4H-SiC, Ga–vacancy complex (GaSi–VC), 4H polytype, charge 0, spin 1/2, on the hexagonal site of Si and the quasi-cubic site of C, about Cs symmetry, nucleus: C with 4 Si at 1.88 to 1.91 Å, 1.89 Å from the atom with the most spin by HSE06 hybrid DFT → smallest-magnitude principal component of the carbon-13 HFC tensor 21.9 MHz, principal ¹³C hyperfine coupling constant of intermediate magnitude 22.3 MHz, ¹³C hyperfine tensor eigenvalue with the largest absolute value 28.8 MHz, core spin-polarisation contribution to the ¹³C Fermi contact term -1.44 MHz
C (Fd-3m, #227), substitutional Fe (FeC), charge -1, spin 1/2, about C3v symmetry, nucleus: C with 4 C at 1.49 to 1.55 Å, 2.51 Å from the atom with the most spin, mean of 3 alike by HSE06 hybrid DFT → smallest-magnitude principal component of the carbon-13 HFC tensor -11.8 MHz, principal ¹³C hyperfine coupling constant of intermediate magnitude -13.2 MHz, ¹³C hyperfine tensor eigenvalue with the largest absolute value -13.6 MHz, core spin-polarisation contribution to the ¹³C Fermi contact term 1.65 MHz